{"compound": "Pd2HfMg", "space_group": "P4/mmm, #123", "method": "MACE-MPA-0 (machine-learned potential)", "E_form [eV atom⁻¹]": -0.72}
{"compound": "YTlTe2", "space_group": "R3m, #160", "method": "vdW-DF3-opt1", "elastic-constant Debye temperature T_D [K]": 170.1}